| Formula | Method | Calculated band gap [eV] | lab value |
|---|---|---|---|
| ferroelectric LN | HSE03 | 4.70 | band gap = 4.0 eV (trigonal) |